formula	symmetry	system	functional	formation energy E$_{f}$ [eV]
Na$_{3}$In$_{2}$P$_{3}$	Cmc2$_{1}$	neutral vacant In site (VIn), μ_In at the In-rich limit	r²SCAN+rVV10	3.11
NaHf$_{2}$N$_{3}$	P$\bar{3}$m1	neutral vacant N site (VN), μ_N at the N-rich limit	r²SCAN	4.46
TlYW$_{2}$O$_{8}$	I$\bar{4}$	neutral vacant Tl site (VTl), μ_Tl at the Tl-rich limit	r²SCAN	1.43
ordered Hf$_{0.75}$Zr$_{0.25}$N	P6$_{3}$/mmc	neutral vacant N site (VN), μ_N at the N-rich limit	r²SCAN	3.53
monoclinic SrNb$_{2}$O$_{6}$	-	neutral vacant Nb site (VNb), μ_Nb at the Nb-rich limit	r²SCAN	13.99
Ag$_{5}$Ga$_{6}$O$_{12}$	Pmmn	neutral vacant O site (VO), μ_O at the O-rich limit	r²SCAN	1.03
Cs$_{2}$Cu$_{4}$TiMoTe$_{4}$Se$_{4}$	C2	neutral vacant Cu site (VCu), μ_Cu at the Cu-rich limit	r²SCAN	1.24
Ba$_{3}$Si$_{4}$Se	Pnma	neutral vacant Se site (VSe), μ_Se at the Se-rich limit	r²SCAN	4.82
CuVS$_{3}$	C222$_{1}$	neutral vacant Cu site (Va$_{\mathrm{Cu}}$), μ_Cu at the Cu-rich limit	r²SCAN	1.65
MgAlSbSe	R3m	neutral vacant Se site (VSe), μ_Se at the Se-rich limit	r²SCAN+rVV10	4.23
Mg$_{6}$Pt$_{5}$Zn	P2/m	neutral vacant Pt site (VPt), μ_Pt at the Pt-rich limit	r²SCAN	1.95
KNa$_{13}$Ra$_{7}$Ba$_{14}$Hg$_{7}$As$_{14}$S$_{14}$	P3	neutral vacant S site (VS), μ_S at the S-rich limit	r²SCAN	4.88
Mo$_{2}$GaB$_{2}$	Cmmm	neutral vacant Ga site (VGa), μ_Ga at the Ga-rich limit	r²SCAN	1.14
Ba$_{2}$AgAsSe	P6$_{3}$/mmc	neutral vacant Ag site (VAg), μ_Ag at the Ag-rich limit	r²SCAN+rVV10	0.50
Mg$_{2}$Ni$_{3}$Pt	R$\bar{3}$m	neutral vacant Mg site (VMg), μ_Mg at the Mg-rich limit	r²SCAN	2.28
TaNi$_{2}$Pt	I4/mmm	neutral vacant Ni site (VNi), μ_Ni at the Ni-rich limit	r²SCAN	1.75
Ba4As2Te	I-42d	neutral Te vacancy, Te-rich	r²SCAN+rVV10	4.57
Ba$_{2}$Ta$_{15}$O$_{32}$	R$\bar{3}$	neutral vacant O site (VO), μ_O at the O-rich limit	r²SCAN	6.00
LiSrYbAlSbSe2	P63/mmc	neutral Se vacancy, Se-rich	r²SCAN	5.19
CdTeO$_{4}$	Pbcn	neutral vacant O site (VO), μ_O at the O-rich limit	r²SCAN	1.77
CdZn3Te4	I-42m	neutral Te vacancy, Te-rich	r²SCAN+rVV10	3.10
Na3Ca2NbO6	Fddd	neutral Nb vacancy, Nb-rich	r²SCAN	16.67
PdK8I6	#225	neutral vacant I site (VI), I-rich	r²SCAN+rVV10	3.67
Hf$_{5}$CuAu$_{3}$	I4mm	neutral vacant Cu site (VCu), μ_Cu at the Cu-rich limit	r²SCAN	1.41
NaSr$_{7}$Zn$_{8}$O$_{16}$	Cm	neutral vacant O site (VO), μ_O at the O-rich limit	r²SCAN	0.83
Sr3As8Te3	Pmn21	neutral Sr vacancy, Sr-rich	r²SCAN+rVV10	5.71
Na5Ca7Co4N12	Pm	neutral N vacancy, N-rich	r²SCAN	0.40
MnScHf$_{3}$N$_{5}$	Cm	neutral vacant N site (VN), μ_N at the N-rich limit	r²SCAN	3.45
CaRhTe$_{3}$	P2$_{1}$/c	neutral vacant Ca site (VCa), μ_Ca at the Ca-rich limit	r²SCAN	4.36
Rb$_{2}$CoWTe$_{2}$O$_{12}$	C2/m	neutral vacant O site (VO), μ_O at the O-rich limit	r²SCAN+U	1.10
Ba$_{2}$MgZnAs$_{2}$F$_{2}$	P$\bar{4}$m2	neutral vacant Zn site (VZn), μ_Zn at the Zn-rich limit	r²SCAN	2.48
K12Hg2BiTe5	R3m	neutral Te vacancy, Te-rich	r²SCAN+rVV10	3.88